First-principles data

Formula  Space group  Case  Method  Remark  Result
amorphous In-Ga-Zn-O (In:Ga:Zn = 1:3:2)  -  Ga atom (bonded to 5 O; 3.51 Å from the defect) at interstitial H (charge -1; as H on metal; nearest metals In at 1.8 Å, Ga at 2.7 Å, Ga at 2.7 Å, Zn at 2.8 Å and Zn at 2.9 Å)  r2SCAN meta-GGA  such values missed their lab check; a learned potential made the glass; usually not the lowest form at this charge  NQCC C_Q for Ga-71 -15.5 MHz; electric field gradient asymmetry parameter 0.11
wurtzite GaN  P63mc  Sc on Ga's site next to a vacancy of N, net spin 0 μB at charge +3 and 1 μB at charge +2, in a metastable form at charge +3  HISS  the pair isn't bound at some charges; this method missed its lab check  (+2/+3) defect level above the top of the valence band 0.54 eV; (+2/+3) defect level below the bottom of the conduction band 3.52 eV
bare Cu(111)  -  ordered monolayer of the thiol C6H5F9S (R-SH → RS* + ½ H2, R = 1H,1H,2H,2H-perfluorohexyl), 2.6 molecules per nm², 1 per cell  optB88-vdW on rev-vdW-DF2 geometries  not checked against measurements; noisy by about 0.05 eV  bare-substrate work function 5.09 eV
bare C54 TiSi2(001) surface  -  reaction Mo(NtBu)2(NMe2)2 → Mo(NtBu)2(NMe2)* + NMe2* (Mo(NtBu)2(NMe2)2 = bis(tert-butylimido)bis(dimethylamido)molybdenum), 1.57 nm² surface unit cell, gas-phase pressure of 10 Pa  transition-state theory on optB88-vdW//r²SCAN+rVV10  r2SCAN+rVV10 missed its lab check on sticking probabilities; an upper limit; no saddle was found; other bonds change too; the slab has a lower form  log10 γ (γ = reaction probability per collision) at 250 °C 0.0
gas-phase insertion WH2Cp2 + SiCl2 → WH(SiHCl2)Cp2  -  -  transition-state theory with Eckart tunneling on PW6B95-D3(BJ)//ωB97X-D3(BJ)  the same calculation in ωB97M-V missed its lab check on rates; may be far slower at low pressure  log10 k at 100 °C (high-pressure limit, k in cm³ molecule⁻¹ s⁻¹) -17.9; log10 k at 200 °C (high-pressure limit, k in cm³ molecule⁻¹ s⁻¹) -17.3; log10 k at 300 °C (high-pressure limit, k in cm³ molecule⁻¹ s⁻¹) -16.9; log10 k at 400 °C (high-pressure limit, k in cm³ molecule⁻¹ s⁻¹) -16.6
gaseous CCl2I2  -  name: dichlorodiiodomethane  r²SCAN-D4//ωB97X-D3(BJ)  this method's mean absolute error is over its lab check's limit  IE_v 8.99 eV
wurtzite GaN with Yb on 4.17% of the cation sites  -  stress-free, one quasi-random Ga46Yb2N48 cell, uniform polarization reversal through the layered hexagonal structure  r²SCAN+rVV10  not checked against measurements  ΔEsw (switching barrier) 454.2 meV per formula unit; reaction energy of polarization switching, E_final − E_initial, without dopant rearrangement 0.0 meV per formula unit; half of the polarisation reversal 2P_s along the c-axis 131.6 μC/cm²
2H-MoSe2 (P63/mmc) with 6.25% of the Se atoms replaced by Br (2.0×10²¹ cm⁻³)  -  layered bulk crystal, periodic neutral dopants, pristine r2SCAN+rVV10 cell, no SOC  r²SCAN on r²SCAN+rVV10 geometries  not checked against measurements  shift ΔE of the lowest CBM-derived majority-spin level upon doping -0.481 eV; fraction of the majority-spin conduction-band-edge spectral weight in the lowest of its split levels 20 %; ΔE on doping (2nd-lowest sublevel of the split CB edge, majority spin) -0.160 eV; spectral weight of the second-lowest level into which the conduction band edge splits (majority spin) 52 %; shift on doping of the third-lowest level into which the conduction band edge splits (majority spin) 0.128 eV; spectral weight of the third-lowest level into which the conduction band edge splits (majority spin) 10 %
amorphous indium-zinc oxide (1:5 In:Zn)  -  O atom (bonded to 4 Zn; 3.81 Å from the defect) at interstitial H (charge +1; as a hydroxyl; nearest metals Zn at 2.4 Å, In at 2.8 Å, Zn at 2.8 Å, Zn at 2.8 Å and In at 2.9 Å)  LAK on r²SCAN geometries  such values missed their lab check; a learned potential made the glass; includes a lasting rearrangement of the glass  NQCC C_Q for ¹⁷O -2.95 MHz
GaAs (F-43m) with Se on 3.12% of the As sites (6.9×10²⁰ cm⁻³)  -  periodic array of neutral dopants, at the undoped r2SCAN lattice, no spin-orbit coupling  r2SCAN meta-GGA  not checked against measurements  free electrons per dopant 1
regular Si-Si bond near the nitrided SiO2/Si(001) interface  -  1.2 Å into the Si from interface 1, total charge 0, reaction: Si-Si + H2 → Si-H + H-Si  r²SCAN+rVV10  one path at one site in one model; not checked against measurements  barrier for the forward reaction 2.16 eV; reverse energy barrier 1.16 eV; reaction energy ΔEr (EFS − EIS) 1.00 eV
Al(C2H5)Cl2 adsorbed on Al-terminated Al3Ta(110)  -  -  optB88-vdW//rev-vdW-DF2  the same calculation in rev-vdW-DF2 missed its lab check  ΔE_ads (negative for stable adsorption) -2.07 eV; formation energy referenced to solid Al and gas-phase CH4, HCl and H2 -3.08 eV